tetragonal At1 P1 Zn2 [I-42d], (110) surface, 6.3 Å film by r2SCAN => ionization energy 6.15 eV
tetragonal O1 Se1 Zn2 [I-42d], (110) surface, 7.2 Å film by SG4 => ionization energy 5.49 eV